optB88-vdW//rev-vdW-DF2 run on reaction CH3* + O* → CH2* + OH* on the Ru(10-15) surface (remark: not checked against measurements) finished: reaction energy with each species adsorbed separately = 0.37 eV
RPBE//rev-vdW-DF2 run on the reaction Mo(N(CH3)2)2* → Mo(CH3NCH2)(N(CH3)2)* + H* on Mo(111) (remark: this method puts whole depositions too far uphill) finished: reaction energy with each species adsorbed separately = 0.01 eV